Task: estimate the HSE06 on r2SCAN geometries result for an O atom (neighbours Ga at 1.86 Å (which has 4 O), Zn at 1.92 Å (4 O), In at 2.22 Å (4 O); 2.57 Å from the defect) at an O vacancy holding one H (charge 0; as H on metal; the missing O was bonded to 2 In and 2 Zn; nearest metals Zn at 1.7 Å, Zn at 1.7 Å, In at 2.7 Å, Ga at 3.0 Å and In at 3.2 Å) in InGaZnO₄ quenched into the amorphous state at 270 K ps⁻¹ (remark: a learned potential made the glass; the structure isn't a minimum in HSE06; it may ionize in a larger cell; this form is never the stable one in HSE06).
Answer: s-orbital spin population in the atom's PAW sphere 0.007 electrons and p spin population ρp inside the atom's PAW sphere 0.067 electrons